Relaxed structures from a DFT study of interstitial H near the interface of SiO2 on 4H-SiC(11-20)

They can include metastable forms and reference structures, such as a clean host or a free molecule. Learned potentials proposed many of the starting structures, and made any amorphous part.

A periodic cell (C80H5O57Si106, charge -1), relaxed in r2SCAN:
248
Lattice="10.6618 0 0 0 10.0772 0 0.455 0.5969 26.1351" pbc="T T T"
C 8.112 2.121 0.512
Si 2.814 0.171 0.621
C 2.835 2.091 0.576
C 6.428 9.528 0.604
Si 8.13 0.218 0.702
Si 4.582 5.202 0.719
C 4.566 7.091 0.654
C 10.065 7.227 0.721
Si 6.357 7.633 0.654
C 1.097 9.519 0.745
Si 1.03 2.639 0.758
Si 6.339 2.731 0.762
C 0.943 4.536 0.768
C 6.346 4.604 0.807
Si 9.931 5.358 0.775
Si 1.191 7.674 0.873
Si 9.033 2.729 2.128
Si 0.138 0.171 2.216
Si 5.462 0.151 2.155
C 5.474 2.039 2.247
C 0.133 2.055 2.249
Si 3.71 2.672 2.179
C 3.698 4.555 2.234
C 7.286 7.109 2.208
Si 3.733 7.715 2.246
Si 9.063 7.771 2.221
C 3.687 9.62 2.189
C 9.027 9.658 2.215
C 9.041 4.62 2.257
Si 1.924 5.163 2.281
Si 7.262 5.224 2.299
C 1.996 7.033 2.357
Si 2.817 0.162 3.745
C 2.81 2.054 3.729
C 8.15 2.081 3.707
C 6.374 9.609 3.712
Si 8.144 0.188 3.751
Si 1.028 2.673 3.787
Si 6.367 2.676 3.774
C 1.033 4.555 3.808
C 6.366 4.566 3.801
Si 4.593 5.193 3.78
Si 9.926 5.206 3.799
C 4.628 7.094 3.765
C 9.932 7.108 3.768
Si 1.053 7.712 3.816
Si 6.397 7.726 3.757
C 1.044 9.603 3.752
Si 0.153 0.154 5.304
Si 5.483 0.153 5.278
C 0.148 2.045 5.314
C 5.483 2.046 5.299
Si 3.703 2.67 5.288
Si 9.036 2.679 5.285
C 3.706 4.56 5.311
C 9.038 4.566 5.32
Si 1.932 5.189 5.336
Si 7.261 5.194 5.33
C 1.941 7.085 5.336
C 7.273 7.09 5.296
Si 3.719 7.711 5.306
Si 9.044 7.72 5.309
C 3.707 9.6 5.282
C 9.033 9.611 5.286
C 2.818 2.042 6.822
C 8.149 2.046 6.823
Si 6.37 2.665 6.844
C 4.606 7.08 6.833
C 9.935 7.085 6.841
Si 6.381 7.706 6.838
C 1.042 9.595 6.839
C 6.374 9.594 6.815
Si 2.821 10.225 6.836
Si 8.15 10.229 6.834
Si 1.041 2.665 6.86
C 1.044 4.554 6.864
C 6.374 4.554 6.854
Si 4.599 5.184 6.858
Si 9.931 5.188 6.859
Si 1.051 7.707 6.866
C 0.153 2.039 8.396
C 5.484 2.033 8.368
Si 3.705 2.657 8.377
Si 9.04 2.661 8.38
C 3.712 4.547 8.391
C 9.044 4.55 8.384
Si 1.938 5.179 8.409
Si 7.266 5.179 8.394
C 1.941 7.076 8.392
C 7.273 7.074 8.367
Si 3.718 7.697 8.377
Si 9.048 7.701 8.384
C 3.708 9.586 8.368
C 9.039 9.589 8.366
Si 0.155 10.222 8.389
Si 5.485 10.216 8.368
C 2.818 2.028 9.897
C 8.152 2.029 9.909
Si 6.37 2.648 9.918
C 1.053 4.544 9.942
C 6.38 4.538 9.922
Si 4.603 5.166 9.945
Si 9.939 5.172 9.926
C 4.612 7.063 9.894
C 9.946 7.068 9.911
Si 1.056 7.697 9.935
Si 6.388 7.688 9.911
C 1.04 9.588 9.922
C 6.373 9.577 9.896
Si 2.818 10.215 9.922
Si 8.15 10.211 9.912
Si 1.048 2.655 9.955
C 5.475 2.018 11.429
C 7.305 7.049 11.428
Si 3.726 7.678 11.433
C 9.039 9.578 11.438
Si 5.468 10.204 11.44
C 10.821 2.044 11.511
Si 3.698 2.637 11.462
Si 9.046 2.645 11.458
C 3.715 4.523 11.482
C 9.055 4.534 11.452
Si 1.951 5.168 11.494
Si 7.271 5.155 11.467
C 1.948 7.066 11.461
Si 9.072 7.691 11.456
C 3.699 9.568 11.455
Si 10.815 10.224 11.475
C 4.666 6.989 12.89
Si 6.401 7.669 12.942
C 6.346 9.544 12.947
C 2.81 2.009 12.95
C 8.119 1.995 12.965
Si 6.344 2.614 12.991
C 6.385 4.508 13.005
Si 9.962 5.179 12.979
C 9.969 7.066 13.001
Si 1.091 7.706 13.02
C 1.024 9.583 13.007
Si 2.795 10.221 13.011
Si 8.11 10.174 12.971
Si 1.089 2.675 13.092
C 1.096 4.577 13.062
Si 4.602 5.101 13.061
C 5.476 1.927 14.449
Si 8.989 2.675 14.428
Si 3.868 7.636 14.387
C 9.031 4.556 14.484
Si 7.251 5.202 14.518
C 7.267 7.077 14.507
C 2.081 7.163 14.541
Si 9.025 7.643 14.526
C 3.744 9.473 14.479
C 9.008 9.502 14.459
Si 5.479 10.172 14.508
Si 10.721 10.176 14.508
C 10.737 1.993 14.587
Si 2.005 5.277 14.619
Si 3.584 2.461 14.669
C 3.732 4.504 14.665
H 5.991 2.25 15.355
H 8.509 9.888 15.356
O 4.79 7.218 15.71
O 6.376 4.803 15.844
O 0.954 5.017 15.84
O 3.115 9.397 15.832
O 6.227 9.431 15.792
Si 10.01 5.263 15.917
O 9.7 6.875 15.86
Si 6.311 7.795 15.948
O 0.592 9.434 15.861
O 8.448 2.283 15.954
O 0.336 2.382 16.002
Si 1.809 8.367 15.967
Si 4.809 4.49 16.215
H 4.231 2.411 16.866
Si 9.681 2.757 16.931
O 4.981 3.027 16.98
O 9.585 4.376 17.223
O 6.939 7.468 17.419
O 1.634 7.6 17.377
O 4.268 5.299 17.546
O 9.693 2.025 18.341
Si 7.121 8.148 18.887
Si 4.465 4.584 18.99
Si 1.657 7.917 18.955
O 8.532 8.954 18.957
O 5.806 9.061 19.096
O 3.172 8.372 19.231
O 3.722 3.191 19.323
O 0.519 9.018 19.301
O 6.032 4.437 19.359
O 3.977 0.655 19.615
Si 4.392 9.203 19.847
Si 9.281 2.166 19.891
O 1.383 6.628 19.91
O 7.736 2.566 20.047
O 3.795 5.607 20.047
Si 9.746 9.285 19.992
O 7.183 7.145 20.146
Si 3.295 1.949 20.23
O 1.679 1.987 20.265
O 9.574 0.72 20.517
Si 6.836 3.779 20.591
O 10.149 3.259 20.707
Si 2.434 5.84 20.869
Si 0.974 3.036 21.281
O 7.709 4.925 21.307
O 1.732 4.469 21.362
O 9.679 8.442 21.365
O 4.545 8.746 21.397
Si 7.144 6.406 21.579
O 5.835 3.276 21.733
O 3.678 1.958 21.806
O 5.624 6.445 22.149
O 2.947 6.73 22.137
Si 4.383 7.464 22.378
Si 4.999 2.276 22.654
O 8.092 7.027 22.736
O 0.996 2.356 22.763
Si 8.966 8.381 22.806
O 5.867 0.963 22.974
O 7.961 9.599 23.128
Si 7.162 0.689 23.906
O 8.067 2.041 23.918
O 4.462 7.978 23.906
O 10.126 8.304 23.943
O 4.577 2.958 24.046
O 10.041 3.792 24.056
Si 0.862 3.157 24.154
O 2.235 4.036 24.331
O 7.595 4.573 24.427
Si 8.642 3.311 24.74
Si 3.648 3.691 25.121
Si 3.986 8.377 25.379
Si 10.315 8.987 25.39
O 6.476 10.486 25.374
O 4.315 5.123 25.535
Si 7.774 5.804 25.497
O 7.457 7.427 25.456
O 0.985 9.958 25.514
O 3.887 10.014 25.483
O 9.166 10.125 25.517
O 0.775 2.459 25.619
H 6.027 2.893 25.732
O 9.383 5.663 25.675
O 2.498 7.756 25.689
H 1.926 5.533 26.036

A periodic cell (C80H5O57Si106, charge +1), relaxed in HSE06:
248
Lattice="10.6618 0 0 0 10.0772 0 0.455 0.5969 26.1351" pbc="T T T"
C 8.126 2.121 0.537
Si 2.821 0.163 0.636
C 2.85 2.085 0.594
C 6.436 9.528 0.61
Si 8.139 0.217 0.722
Si 4.595 5.196 0.734
C 4.575 7.084 0.667
C 10.075 7.226 0.744
Si 6.367 7.628 0.669
Si 1.047 2.641 0.775
Si 6.353 2.732 0.78
C 0.959 4.536 0.791
C 6.358 4.601 0.833
Si 9.947 5.357 0.798
C 1.102 9.519 0.758
Si 1.199 7.675 0.897
Si 9.045 2.732 2.143
Si 0.149 0.174 2.229
Si 5.472 0.151 2.163
Si 3.723 2.671 2.192
C 7.296 7.112 2.227
Si 9.072 7.775 2.237
C 3.698 9.62 2.205
C 9.037 9.662 2.236
C 5.486 2.039 2.266
C 0.144 2.058 2.268
C 3.709 4.555 2.252
C 9.052 4.623 2.279
Si 1.937 5.164 2.296
Si 7.275 5.228 2.317
Si 3.744 7.717 2.255
C 2.009 7.035 2.379
C 2.82 2.06 3.75
C 8.16 2.089 3.726
C 6.382 9.617 3.728
Si 2.826 0.168 3.754
Si 8.153 0.196 3.761
Si 1.039 2.68 3.798
Si 6.377 2.682 3.785
C 1.043 4.562 3.826
C 6.375 4.573 3.82
Si 4.604 5.2 3.786
Si 9.938 5.214 3.81
C 4.639 7.1 3.78
C 9.943 7.115 3.786
Si 1.062 7.721 3.826
Si 6.406 7.733 3.766
C 1.053 9.61 3.769
Si 0.161 0.167 5.309
Si 5.491 0.166 5.283
C 0.157 2.057 5.333
C 5.491 2.058 5.318
Si 3.713 2.681 5.298
Si 9.046 2.692 5.291
C 3.715 4.571 5.324
C 9.046 4.579 5.335
Si 1.942 5.202 5.339
Si 7.271 5.207 5.334
C 7.282 7.103 5.312
Si 3.727 7.723 5.308
Si 9.052 7.733 5.314
C 3.716 9.612 5.3
C 9.042 9.623 5.302
C 1.951 7.097 5.351
Si 2.828 0.165 6.839
Si 8.157 0.169 6.836
C 2.826 2.058 6.849
C 8.157 2.062 6.839
Si 6.379 2.682 6.849
C 4.615 7.097 6.845
Si 6.389 7.724 6.838
C 6.381 9.611 6.831
Si 1.049 2.683 6.865
C 1.052 4.571 6.875
C 6.381 4.571 6.866
Si 4.608 5.201 6.852
Si 9.94 5.206 6.857
C 9.945 7.102 6.853
Si 1.058 7.724 6.866
C 1.051 9.613 6.853
C 0.162 2.061 8.415
C 5.492 2.055 8.39
Si 3.714 2.678 8.388
Si 9.048 2.683 8.379
C 3.718 4.567 8.394
C 9.05 4.572 8.39
Si 1.944 5.202 8.398
Si 7.276 5.202 8.385
C 1.951 7.098 8.4
C 7.282 7.096 8.378
Si 3.724 7.721 8.369
Si 9.055 7.724 8.378
C 3.716 9.61 8.386
C 9.047 9.612 8.379
Si 0.161 10.245 8.386
Si 5.493 10.239 8.369
C 2.822 2.053 9.94
C 8.162 2.056 9.924
Si 6.381 2.676 9.92
C 1.058 4.571 9.942
C 6.386 4.566 9.924
Si 4.612 5.194 9.917
Si 9.946 5.2 9.912
C 4.621 7.091 9.9
C 9.954 7.095 9.916
Si 1.061 7.724 9.922
Si 6.398 7.718 9.903
C 1.047 9.615 9.933
C 6.382 9.606 9.913
Si 2.822 10.24 9.921
Si 8.16 10.239 9.908
Si 1.051 2.684 9.955
C 9.062 4.564 11.448
Si 7.286 5.188 11.441
C 7.315 7.084 11.436
Si 3.727 7.718 11.407
Si 9.083 7.725 11.443
C 9.049 9.611 11.448
Si 5.48 10.238 11.438
C 5.481 2.05 11.457
C 10.838 2.075 11.536
Si 3.708 2.665 11.476
Si 9.055 2.676 11.456
C 3.714 4.551 11.461
Si 1.949 5.203 11.467
C 1.957 7.1 11.462
C 3.708 9.607 11.474
Si 10.824 10.257 11.467
C 4.684 7.029 12.879
Si 6.422 7.716 12.932
C 8.123 2.026 12.975
Si 6.37 2.649 12.989
C 6.392 4.543 12.987
C 1.09 4.612 13.04
Si 4.623 5.157 12.964
Si 9.959 5.215 12.957
C 9.979 7.102 12.996
Si 1.091 7.754 12.993
C 1.04 9.63 13.012
C 6.352 9.591 12.971
Si 2.814 10.247 13.021
Si 8.126 10.208 12.969
C 2.853 2.068 13.069
Si 1.081 2.712 13.105
Si 3.839 7.655 14.324
Si 8.993 2.712 14.429
C 5.507 1.991 14.529
C 9.039 4.592 14.472
Si 7.281 5.23 14.475
C 7.277 7.106 14.503
C 2.081 7.212 14.534
Si 9.048 7.675 14.514
C 3.768 9.478 14.516
C 9.011 9.532 14.466
Si 5.495 10.195 14.526
Si 10.718 10.216 14.501
C 10.73 2.033 14.6
Si 3.764 2.684 14.603
C 3.724 4.609 14.6
Si 1.953 5.332 14.56
H 6.055 2.344 15.411
H 8.527 9.92 15.369
O 4.804 7.01 15.74
O 6.338 4.845 15.79
O 0.955 5.059 15.807
O 9.708 6.912 15.847
O 3.129 9.442 15.839
O 6.16 9.39 15.821
Si 10.012 5.301 15.91
O 0.619 9.498 15.856
O 3.084 2.275 16.014
O 8.438 2.337 15.95
O 0.31 2.424 15.986
Si 4.776 5.24 15.976
Si 6.398 7.794 15.973
Si 1.799 8.406 15.973
H 2.987 1.347 16.258
Si 9.671 2.801 16.939
O 9.586 4.422 17.207
O 6.952 7.449 17.44
O 1.666 7.613 17.356
O 4.313 4.961 17.464
O 9.685 2.069 18.335
Si 7.156 8.139 18.932
Si 4.522 4.422 18.986
Si 1.7 7.849 18.962
O 8.581 8.908 18.96
O 5.831 9.047 19.094
O 3.911 2.962 19.183
O 3.256 8.181 19.213
O 6.091 4.372 19.327
O 0.577 8.957 19.316
O 3.838 0.492 19.578
Si 9.316 2.152 19.906
O 1.402 6.537 19.858
Si 4.404 9.108 19.852
O 3.765 5.431 19.96
Si 9.799 9.246 20.003
O 7.769 2.531 20.087
Si 3.33 1.857 20.197
O 1.73 2.03 20.243
O 7.189 7.122 20.159
O 9.644 0.695 20.465
Si 6.876 3.756 20.613
O 10.186 3.229 20.725
Si 2.455 5.773 20.837
Si 1.008 3.013 21.309
O 7.738 4.922 21.296
O 1.749 4.446 21.394
O 9.709 8.439 21.385
O 4.583 8.706 21.401
Si 7.171 6.393 21.604
O 3.759 1.899 21.748
O 5.847 3.291 21.737
O 2.999 6.69 22.056
O 5.649 6.419 22.157
Si 4.407 7.432 22.391
Si 5.031 2.266 22.658
O 8.115 7.034 22.739
O 1.04 2.339 22.785
Si 8.993 8.385 22.83
O 5.917 0.975 22.989
O 7.991 9.604 23.142
Si 7.199 0.691 23.936
O 4.43 7.945 23.913
O 8.098 2.04 23.954
O 4.557 2.944 24.029
O 10.148 8.307 23.965
O 10.063 3.775 24.067
Si 0.883 3.147 24.177
O 2.246 4.034 24.361
O 7.618 4.568 24.458
Si 8.67 3.312 24.771
Si 3.663 3.68 25.135
Si 3.984 8.366 25.395
Si 10.326 8.987 25.415
O 6.499 10.483 25.395
Si 7.794 5.795 25.53
O 7.474 7.413 25.483
O 3.896 10 25.503
O 9.173 10.117 25.541
O 0.792 2.458 25.643
O 4.34 5.104 25.552
O 0.991 9.959 25.551
O 9.402 5.645 25.702
O 2.5 7.752 25.715
H 6.033 2.893 25.75
H 1.939 5.533 26.056

A periodic cell (C80H5O57Si106, net moment 1 μB), relaxed in HSE06:
248
Lattice="10.6618 0 0 0 10.0772 0 0.455 0.5969 26.1351" pbc="T T T"
C 8.116 2.117 0.533
Si 2.811 0.163 0.638
C 2.84 2.084 0.59
C 6.428 9.524 0.609
Si 8.13 0.212 0.72
Si 4.586 5.197 0.739
C 4.569 7.084 0.669
C 10.068 7.221 0.734
Si 6.36 7.624 0.671
Si 1.036 2.635 0.771
Si 6.342 2.727 0.778
C 0.948 4.53 0.785
C 6.347 4.598 0.831
Si 9.936 5.351 0.795
C 1.093 9.514 0.752
Si 1.194 7.669 0.888
Si 9.035 2.722 2.14
Si 5.463 0.142 2.161
Si 0.14 0.163 2.225
Si 3.713 2.663 2.19
C 3.7 4.546 2.249
C 7.291 7.102 2.222
Si 9.066 7.765 2.232
C 3.688 9.612 2.2
C 9.029 9.651 2.228
C 0.134 2.047 2.259
C 5.475 2.029 2.258
C 9.043 4.613 2.273
Si 1.927 5.154 2.294
Si 7.267 5.218 2.316
Si 3.735 7.709 2.256
C 2 7.024 2.37
C 2.809 2.046 3.738
C 8.149 2.074 3.716
C 6.374 9.602 3.718
Si 2.817 0.154 3.75
Si 8.144 0.18 3.757
Si 1.029 2.665 3.792
Si 6.367 2.667 3.779
C 1.033 4.547 3.818
C 6.366 4.558 3.813
Si 4.596 5.186 3.787
Si 9.929 5.199 3.807
C 4.631 7.086 3.774
C 9.935 7.1 3.777
Si 1.054 7.705 3.822
Si 6.399 7.718 3.764
C 1.044 9.595 3.759
Si 0.151 0.146 5.303
Si 5.482 0.145 5.276
C 0.146 2.037 5.319
C 5.48 2.037 5.303
Si 3.703 2.662 5.289
Si 9.036 2.671 5.286
C 3.706 4.552 5.316
C 9.037 4.558 5.326
Si 1.933 5.181 5.338
Si 7.262 5.186 5.332
C 1.943 7.077 5.341
C 7.275 7.082 5.302
Si 3.719 7.702 5.306
Si 9.044 7.712 5.31
C 3.707 9.591 5.287
C 9.033 9.602 5.29
C 2.814 2.033 6.826
C 8.146 2.037 6.824
Si 6.369 2.657 6.838
C 4.606 7.071 6.834
C 9.936 7.076 6.842
Si 6.38 7.697 6.834
C 1.041 9.587 6.839
C 6.372 9.585 6.814
Si 2.818 10.216 6.83
Si 8.147 10.22 6.829
Si 1.038 2.657 6.856
C 1.042 4.546 6.865
C 6.372 4.546 6.856
Si 4.599 5.176 6.852
Si 9.931 5.18 6.856
Si 1.049 7.698 6.863
C 0.149 2.03 8.395
C 5.48 2.024 8.363
Si 3.703 2.648 8.369
Si 9.037 2.653 8.371
C 3.709 4.538 8.386
C 9.041 4.541 8.381
Si 1.935 5.171 8.399
Si 7.266 5.171 8.384
C 1.941 7.067 8.389
C 7.272 7.064 8.365
Si 3.716 7.689 8.367
Si 9.046 7.692 8.376
C 3.706 9.578 8.364
C 9.037 9.581 8.362
Si 0.151 10.214 8.379
Si 5.482 10.208 8.357
C 2.811 2.018 9.898
C 8.149 2.02 9.903
Si 1.041 2.648 9.942
Si 6.369 2.64 9.899
C 1.048 4.536 9.934
C 6.376 4.529 9.914
Si 4.601 5.159 9.925
Si 9.935 5.164 9.912
C 4.61 7.054 9.888
C 9.944 7.059 9.905
Si 1.051 7.688 9.921
Si 6.387 7.679 9.899
C 1.036 9.579 9.914
C 6.371 9.567 9.887
Si 2.812 10.204 9.905
Si 8.147 10.202 9.897
C 5.469 2.006 11.41
Si 3.697 2.63 11.439
Si 9.042 2.636 11.443
C 9.049 4.524 11.44
Si 7.27 5.147 11.447
C 7.303 7.039 11.422
Si 3.719 7.669 11.414
Si 9.069 7.681 11.442
C 3.696 9.56 11.44
C 9.036 9.568 11.426
Si 5.466 10.191 11.416
C 10.819 2.035 11.506
C 3.707 4.514 11.463
Si 1.941 5.163 11.472
C 1.944 7.059 11.452
Si 10.81 10.214 11.455
Si 6.354 2.607 12.944
C 4.662 6.982 12.877
Si 6.402 7.653 12.931
C 6.342 9.53 12.929
C 2.814 2.006 12.964
C 8.115 1.981 12.956
C 6.376 4.497 12.985
C 1.082 4.573 13.04
Si 4.602 5.108 13.011
Si 9.947 5.173 12.96
C 9.964 7.057 12.991
Si 1.085 7.702 13.001
C 1.021 9.579 12.989
Si 2.794 10.201 12.983
Si 8.107 10.159 12.95
Si 1.073 2.671 13.073
C 5.485 1.917 14.42
Si 8.99 2.667 14.414
Si 3.865 7.63 14.368
C 8.995 9.487 14.441
Si 3.707 2.562 14.54
C 9.018 4.546 14.47
Si 7.233 5.178 14.507
C 7.251 7.055 14.51
C 2.08 7.168 14.528
Si 9.015 7.627 14.512
C 3.735 9.467 14.457
Si 5.474 10.147 14.476
Si 10.706 10.165 14.483
C 10.738 1.986 14.573
C 3.708 4.509 14.623
Si 1.973 5.289 14.577
H 6.041 2.23 15.303
H 8.5 9.878 15.337
O 4.775 7.21 15.703
O 6.336 4.712 15.812
O 0.948 5.018 15.81
O 9.693 6.866 15.842
O 0.58 9.435 15.838
O 3.089 9.445 15.773
O 6.214 9.428 15.767
O 8.474 2.271 15.946
Si 10.004 5.259 15.895
Si 6.299 7.797 15.943
Si 1.805 8.386 15.947
O 0.356 2.379 15.961
Si 4.761 4.497 16.183
O 4.612 2.915 16.668
Si 9.71 2.754 16.912
O 9.6 4.369 17.198
O 6.92 7.495 17.418
O 1.663 7.638 17.367
H 4.089 2.715 17.453
O 4.325 5.237 17.569
O 9.744 2.039 18.326
Si 7.118 8.172 18.889
Si 1.663 7.941 18.95
O 8.532 8.966 18.958
Si 4.501 4.625 19.055
O 5.804 9.086 19.103
O 3.826 3.157 19.225
O 3.182 8.371 19.242
O 0.517 9.03 19.289
O 6.057 4.465 19.399
O 3.95 0.658 19.609
Si 9.316 2.188 19.872
O 1.384 6.647 19.893
Si 4.392 9.216 19.859
O 7.777 2.618 20.008
Si 9.748 9.3 19.99
O 3.764 5.591 20.078
O 7.174 7.16 20.133
Si 3.333 1.979 20.222
O 1.729 2.086 20.251
O 9.587 0.741 20.491
Si 6.894 3.808 20.618
O 10.174 3.273 20.699
Si 2.406 5.885 20.894
Si 0.989 3.078 21.299
O 7.741 4.975 21.316
O 1.709 4.526 21.398
O 9.689 8.477 21.371
O 4.545 8.781 21.409
Si 7.147 6.447 21.579
O 3.741 2.033 21.777
O 5.918 3.283 21.764
O 5.621 6.48 22.131
O 2.943 6.784 22.132
Si 4.386 7.499 22.391
Si 5.044 2.306 22.675
O 8.084 7.078 22.728
O 1.021 2.382 22.765
Si 8.977 8.415 22.814
O 5.877 0.98 23.005
O 7.978 9.632 23.137
Si 7.174 0.701 23.936
O 4.461 7.985 23.921
O 8.072 2.051 23.952
O 4.583 2.984 24.049
O 10.132 8.32 23.951
O 10.049 3.781 24.073
Si 0.872 3.161 24.172
O 2.242 4.038 24.356
O 7.605 4.573 24.455
Si 8.654 3.316 24.773
Si 3.654 3.692 25.142
Si 3.986 8.375 25.399
Si 10.316 8.986 25.407
O 6.488 10.482 25.397
Si 7.781 5.796 25.529
O 7.463 7.413 25.481
O 0.983 9.954 25.543
O 3.889 10.008 25.504
O 9.166 10.118 25.536
O 0.787 2.456 25.63
O 4.319 5.119 25.559
H 6.029 2.895 25.745
O 9.389 5.645 25.7
O 2.501 7.755 25.705
H 1.928 5.53 26.052

A periodic cell (C80H5O57Si106, charge -1), relaxed in HSE06:
248
Lattice="10.6618 0 0 0 10.0772 0 0.455 0.5969 26.1351" pbc="T T T"
C 8.111 2.115 0.538
Si 2.807 0.16 0.638
C 2.836 2.082 0.591
C 6.423 9.522 0.616
Si 8.126 0.21 0.726
Si 4.581 5.195 0.741
C 4.562 7.082 0.668
C 10.063 7.221 0.74
Si 6.354 7.623 0.674
Si 1.033 2.635 0.773
Si 6.338 2.727 0.782
C 0.943 4.531 0.789
C 6.343 4.597 0.834
Si 9.931 5.352 0.8
C 1.087 9.513 0.754
Si 1.188 7.67 0.894
Si 9.031 2.723 2.145
Si 5.46 0.142 2.167
Si 0.137 0.164 2.229
Si 3.708 2.663 2.193
C 7.286 7.103 2.224
Si 9.061 7.766 2.238
C 3.684 9.613 2.202
C 9.026 9.652 2.233
C 0.13 2.049 2.261
C 5.471 2.03 2.26
C 3.696 4.547 2.252
C 9.039 4.614 2.277
Si 1.923 5.156 2.298
Si 7.262 5.219 2.32
Si 3.731 7.709 2.258
C 1.996 7.026 2.374
C 2.805 2.049 3.74
C 8.146 2.077 3.719
C 6.37 9.605 3.722
Si 2.813 0.157 3.755
Si 8.14 0.184 3.763
Si 1.025 2.668 3.797
Si 6.363 2.67 3.783
C 1.03 4.55 3.822
C 6.362 4.561 3.815
Si 4.592 5.189 3.791
Si 9.925 5.202 3.813
C 4.628 7.089 3.775
C 9.932 7.103 3.781
Si 1.051 7.708 3.828
Si 6.395 7.721 3.769
C 1.041 9.598 3.762
Si 0.148 0.151 5.31
Si 5.479 0.15 5.284
C 0.142 2.042 5.321
C 5.477 2.043 5.303
Si 3.699 2.666 5.295
Si 9.032 2.676 5.292
C 3.703 4.557 5.319
C 9.034 4.563 5.329
Si 1.93 5.186 5.344
Si 7.259 5.191 5.338
C 1.94 7.082 5.345
C 7.272 7.087 5.304
Si 3.717 7.707 5.312
Si 9.041 7.717 5.317
C 3.704 9.596 5.29
C 9.03 9.608 5.294
C 2.811 2.04 6.828
C 8.142 2.044 6.825
Si 6.365 2.664 6.843
C 4.604 7.078 6.837
C 9.934 7.083 6.844
Si 6.378 7.705 6.842
C 1.039 9.593 6.842
C 6.369 9.592 6.818
Si 2.816 10.223 6.84
Si 8.145 10.227 6.838
Si 1.035 2.663 6.864
C 1.04 4.552 6.869
C 6.37 4.553 6.857
Si 4.596 5.183 6.86
Si 9.928 5.187 6.863
Si 1.048 7.705 6.871
C 0.146 2.038 8.396
C 5.476 2.034 8.36
Si 3.7 2.656 8.377
Si 9.033 2.661 8.379
C 3.708 4.546 8.39
C 9.039 4.55 8.383
Si 1.934 5.179 8.408
Si 7.264 5.181 8.392
C 1.939 7.075 8.392
C 7.271 7.075 8.366
Si 3.715 7.697 8.377
Si 9.044 7.701 8.383
C 3.704 9.586 8.37
C 9.035 9.589 8.366
Si 0.149 10.222 8.388
Si 5.48 10.218 8.368
C 2.806 2.027 9.897
C 8.142 2.03 9.902
Si 6.362 2.652 9.906
C 1.047 4.545 9.938
C 6.377 4.541 9.912
Si 4.602 5.169 9.937
Si 9.934 5.173 9.921
C 4.61 7.065 9.892
C 9.944 7.068 9.906
Si 1.052 7.698 9.931
Si 6.386 7.692 9.908
C 1.036 9.589 9.918
C 6.367 9.58 9.894
Si 2.814 10.213 9.92
Si 8.142 10.213 9.907
Si 1.036 2.656 9.951
C 5.473 2.03 11.405
Si 3.698 2.638 11.442
C 9.049 4.535 11.441
C 7.302 7.051 11.42
Si 3.723 7.681 11.428
Si 9.067 7.693 11.447
C 9.034 9.579 11.429
Si 5.469 10.219 11.441
C 10.801 2.044 11.502
Si 9.024 2.645 11.453
C 3.711 4.525 11.469
Si 1.948 5.172 11.482
Si 7.266 5.156 11.456
C 1.947 7.068 11.453
C 3.699 9.571 11.451
Si 10.806 10.224 11.464
C 2.781 2.021 12.94
C 4.665 6.99 12.885
Si 6.404 7.68 12.934
C 6.344 9.548 12.941
C 8.101 1.992 12.96
Si 6.321 2.601 13.015
C 6.384 4.509 12.986
C 1.09 4.584 13.044
Si 4.613 5.11 13.032
Si 9.956 5.183 12.963
C 9.969 7.069 12.987
Si 1.091 7.709 13.008
C 1.022 9.588 12.992
Si 2.797 10.22 13
Si 8.098 10.174 12.96
Si 1.057 2.684 13.067
C 5.422 1.922 14.401
Si 8.968 2.675 14.422
Si 3.873 7.651 14.377
C 9.002 9.503 14.443
Si 3.715 2.54 14.488
C 9.028 4.558 14.465
Si 7.253 5.214 14.489
C 7.267 7.085 14.49
C 2.087 7.167 14.528
Si 9.022 7.647 14.506
C 3.737 9.482 14.476
Si 5.475 10.222 14.503
Si 10.708 10.179 14.486
C 10.725 2 14.573
C 3.732 4.475 14.642
Si 2.003 5.282 14.595
H 8.499 9.889 15.336
H 2.904 2.013 15.602
O 4.783 7.227 15.701
O 6.39 4.849 15.821
O 0.955 5.025 15.812
O 9.702 6.879 15.834
O 0.586 9.441 15.836
O 3.093 9.423 15.796
O 6.223 9.434 15.77
Si 10.012 5.272 15.889
Si 6.306 7.808 15.931
Si 1.804 8.38 15.948
O 8.469 2.29 15.96
O 0.347 2.396 15.959
Si 4.86 4.419 16.189
H 5.516 2.345 16.295
Si 9.707 2.775 16.912
O 5.008 2.944 16.876
O 9.605 4.39 17.199
O 6.93 7.489 17.407
O 1.639 7.628 17.365
O 4.264 5.171 17.516
O 9.741 2.059 18.329
Si 1.655 7.916 18.948
Si 7.117 8.148 18.881
Si 4.467 4.551 18.993
O 8.53 8.946 18.964
O 5.802 9.055 19.112
O 3.174 8.345 19.241
O 3.759 3.153 19.323
O 0.515 9.009 19.302
O 6.03 4.434 19.373
O 3.951 0.626 19.626
Si 9.305 2.184 19.872
O 1.376 6.62 19.89
Si 4.385 9.187 19.856
O 7.763 2.594 20.021
O 3.776 5.592 20.01
Si 9.745 9.29 19.99
O 7.181 7.135 20.13
Si 3.306 1.934 20.237
O 1.694 1.996 20.284
O 9.577 0.732 20.483
Si 6.85 3.782 20.594
O 10.165 3.26 20.712
Si 2.431 5.841 20.847
Si 0.986 3.045 21.292
O 7.705 4.937 21.314
O 1.735 4.479 21.361
O 9.685 8.48 21.382
O 4.535 8.748 21.409
Si 7.142 6.419 21.571
O 5.874 3.252 21.743
O 3.704 1.955 21.808
O 5.624 6.46 22.145
O 2.95 6.726 22.113
Si 4.376 7.465 22.381
Si 5.014 2.278 22.667
O 8.087 7.052 22.72
O 1.006 2.379 22.778
Si 8.967 8.398 22.816
O 5.872 0.969 23.016
O 7.965 9.611 23.156
Si 7.168 0.693 23.941
O 4.433 7.961 23.916
O 8.072 2.04 23.959
O 4.572 2.973 24.046
O 10.119 8.308 23.96
O 10.041 3.786 24.086
Si 0.865 3.163 24.175
O 2.234 4.041 24.364
O 7.599 4.567 24.463
Si 8.647 3.31 24.776
Si 3.65 3.687 25.138
Si 3.976 8.366 25.393
Si 10.309 8.982 25.41
O 6.482 10.485 25.407
Si 7.776 5.794 25.532
O 7.455 7.411 25.483
O 0.977 9.952 25.545
O 3.882 10 25.504
O 9.161 10.115 25.544
O 0.782 2.457 25.634
O 4.318 5.113 25.56
H 6.025 2.897 25.747
O 9.383 5.651 25.705
O 2.491 7.75 25.712
H 1.923 5.53 26.056
